Q: What does G0W0@r2SCAN (with r2SCAN's spin-orbit coupling added) give for cubic HfO2 [No. 225]?
A: The computed min. direct gap (G0W0, incl. SOC) is 5.84 eV and the computed E_g,dir − E_g (G0W0+SOC) is 0.00 eV.

Q: What does DFT-r2SCAN give for CuInOS [C2/m]?
A: The K_0 is 93 GPa.

Task: estimate the r2SCAN+U result for BaV10O15 [No. 64].
Answer: ρ_calc 5.24 g/cm^3 and E_hull (compound itself excluded from the hull) -23 meV per atom

Q: What does DFT-r2SCAN give for SrGa2O(BO3)2 [R-3c]?
A: The formation energy from the elements is -2.5 eV atom⁻¹.

Task: estimate the DFT-r2SCAN result for ZrMnGe2 [P1] (no spin).
Answer: computed energy gap 0.0 eV

Task: estimate the DFT-r2SCAN result for Ca5TeS4 [I4/mmm].
Answer: shear modulus 38 GPa and Young's modulus (Y) 91 GPa

Task: estimate the DFT-r2SCAN result for RbTlSe3 [No. 14].
Answer: average volume per atom 37 Å³/atom

Q: What does r2SCAN+rVV10 give for CsHf2I9 [No. 13]?
A: The computed E_g^dir is 2.41 eV.

Task: estimate the r2SCAN+rVV10 result for cubic perovskite BaNbO3 [No. 221].
Answer: shear modulus 102 GPa and Young's modulus (Y) 259 GPa

Q: What does DFT-r2SCAN give for a neutral vacant B site in BaBS3 [No. 14]?
A: The vacancy-induced Δμ_tot is 1 μB.

Task: estimate the RPBE result for the (111) surface of L12 LaSn3 [Pm-3m].
Answer: energy of hydrogen adsorption with the revised Perdew–Burke–Ernzerhof (RPBE) functional 0.52 eV, OH adsorption energy (RPBE) -0.62 eV and H adsorption energy minus OH adsorption energy (RPBE) 1.15 eV

Task: estimate the DFT-r2SCAN result for ZrVSi [No. 129] (no spin).
Answer: ρ_calc 5.78 g/cm^3, atomization energy per atom 5.82 eV atom⁻¹ and D(E_F) 0.424 per eV per atom

Q: What does DFT-r2SCAN give for yavapaiite-type BaGe(PO4)2 [C2/m]?
A: The K_0 is 82 GPa.

Task: estimate the DFT-r2SCAN result for Ag24Mg7CdF48 [No. 2].
Answer: average volume per atom 13 Å³/atom

Task: estimate the r2SCAN+rVV10 result for CNSOF5 [No. 62].
Answer: computed E_g^dir 4.36 eV

Q: What does r2SCAN+U give for pre-perovskite PbTiO3 [No. 87]?
A: The first-stage gravimetric O2 release capacity is 3.5 %.